Crystal & Space group & Theory & Calculated Kane energy of the transition across the least direct gap [eV] \\
\hline
orthorhombic InAlSiS$_4$ & I222 & r²SCAN & 0.68 \\